DFT results

MgPt2In (space group P4/mmm)
functional: PET-MAD-S 1.6 (machine-learned potential)
arithmetic mean of the Voigt and Reuss shear moduli: 53.60 GPa
Hill-averaged Young's modulus: 142.3 GPa
elastic stiffness c11: 200.4 GPa
elastic stiffness c12: 90.85 GPa
elastic stiffness c13: 116.3 GPa
elastic stiffness c33: 194.9 GPa